Computed values

r2SCAN+SOC run on rhombohedral Mg₃Au₂Ag₂(112̄0) surface [No. 166], 9.2 Å film finished: work function = 4.18 eV
WC run on tetragonal CoNi₅Cu₄(1 1 0) surface [No. 123], 7.0 Å film finished: work function = 4.61 eV